AgZn (Cm) by r2SCAN -> reflectance at 450 nm 69 %, reflectance at 550 nm 71 %, reflectance at 633 nm 74 %, reflectance at 650 nm 76 %
Y$_{2}$GaBi (Cmcm) by r2SCAN+rVV10 -> reflectance at 450 nm 40 %, reflectance at 550 nm 44 %, reflectance at 633 nm 45 %, reflectance at 650 nm 44 %